Task: estimate the PBEsol on rescaled r2SCAN geometries result for a freestanding 1.24-nm-thick (111)-oriented thin film of TiSi₂ (Fddd) (with a the shortest axis and c the longest, 20 atomic layers, both faces Si-terminated and cut 0.28 Å above the next Si layer, with 4.4 Cl atoms/nm² adsorbed in an ordered layer on the top face).
Answer: density of states at the Fermi level (per atom of the conductor) 0.511 states/(eV atom)